According to r2SCAN, monoclinic Na2Ca3PuS6 (C2/m, no. 12) has a net magnetization of 0.33 μ_B/atom.